First-principles data

crystal & symmetry & case & functional & remark & result \\
\hline
HZO & Pc, no. 7 & carbon–tantalum defect pair (C_O–Ta_Hf), polar orthorhombic phase, Hf and Zr in alternate (001) planes, charge -3, at a 4-fold site of O, C1 symmetry, local vibrational mode: the only one & HSE06 at r2SCAN's lattice & its lab check passed, but had no case like this & vibrational frequency in the harmonic approximation 866 cm^-1 \\
monoclinic HfO2 & P21/c & Sn on Hf's site next to Ta on Hf's site, net spin 1 μB at charge 0 and 0 μB at charge -1 & HSE06 hybrid DFT & one charge is never the lowest (negative U); such values missed their lab check & E_rel (q = 0, from the q = -1 geometry) 1.14 eV; Huang–Rhys S of the final charge state 0 after a vertical transition at the geometry of charge state -1 24; ħΩ (charge 0, 0/-1 configuration coordinate) 41 meV; E_rel (q = -1, from the q = 0 geometry) 1.03 eV; Huang–Rhys S of the final charge state -1 after a vertical transition at the geometry of charge state 0 21; ħΩ (charge -1, 0/-1 configuration coordinate) 43 meV \\